Computed values

| Crystal | Space group | System | Method | Result |
|---|---|---|---|---|
| W4S7Se | P3m1, trigonal | at 1 GPa | GGA-PBE | hole eff. mass (directional harmonic avg.) 0.749 m_e |
| CdSr3F8 | C2/m, monoclinic | - | PBE+D3 | mean atomic volume 16.0 Å³ per atom |